Simulation summary

Calculations on the (11-20) surface of Sr2LaRh (space group R3m) (10.4 Å film) with HSE03 (remark: doubtful: it includes the strain energy of another functional's geometry) yield a surface energy of 0.49 J/m2.